crystal; space group; functional; result
MoNaO₆V; Cm; r2SCAN shifted to the HSE06 gap; "refractive index at long wavelengths 2.10; electronic permittivity 4.39; refractive index at 589 nm 2.17; birefringence at long wavelengths 0.212; birefringence at 589 nm 0.234; Abbe number 21"
As₄Ca₃Cu₂Mn₂; P3̄m1; r2SCAN shifted to the HSE06 gap; "refractive index at long wavelengths 3.23; electronic permittivity 10.4; refractive index at 589 nm 4.00; birefringence at long wavelengths 0.135; birefringence at 589 nm 0.034; onset of direct absorption at 1 per μm 1.56 eV"